Compound & System & Functional & Remark & ¹⁷O C_Q [MHz] \\
\hline
amorphous InGaZnO4 & O atom (bonded to 3 In and 1 Ga at 1.85 to 2.24 Å), defect-free, quenched sample 6 & HSE06 on r2SCAN geometries & such values missed their lab check; a learned potential made the glass & -2.12 \\